First-principles data

r2SCAN+rVV10 run on NaScSbBr7 [P-1] finished: magnetic moment = 0.00 μB/atom
r2SCAN+U run on NiCrVO5 [C2/c] finished: current spin polarization along the optimal direction = 0.0 %, max. AM spin splitting = 0.00 eV, average altermagnetic (AM) splitting of opposite-spin bands = 0.000 eV, energy by which the lowest altermagnetic ordering is favored over its best non-AM competitor = -2.2 meV per magnetic atom
r2SCAN+U run on paramontroseite VO2 finished: enthalpy of formation = -2.41 eV/atom [expt.: V2O4 (α, P21/c): formation enthalpy = -341.1 kcal/mol (298 K)]
DFT-r2SCAN run on Ba2Ag2FeO2Se2 [I4/mmm] finished: enthalpy of formation = -1.56 eV/atom
DFT-r2SCAN run on Rh2InAl [Fm-3m] finished: magnetic moment = 0.00 μB/atom
DFT-r2SCAN run on Zr2FeH3 [P6_3/mmc] finished: magnetic moment = 0.21 μB/atom
DFT-HSE06 run on BaMgSiS4 [Ama2] finished: calculated band-gap energy = 4.67 eV
r2SCAN+D3 run on Ca(ClO4)2·4H2O [Fddd] finished: enthalpy of formation = -0.91 eV/atom [expt.: Ca(ClO4)2(H2O)4 (P-1): formation enthalpy = -1949 kJ/mol]